First-principles data

Crystal & Case & Method & Remark & Minimum removal energy over the sites sampled, any ligands coming from the surface [eV] \\
\hline
restructured amorphous InGaZnO$_4$ surface bearing OH groups following uptake of 1.7 HCl per nm² & removal of one surface atom as H2O(g), 1.16 nm² supercell & r2SCAN+rVV10 & not checked against measurements; a rebuilt layer, which a real surface needn't reach; an upper bound; one patch of a glass that a learned potential made & 1.09 \\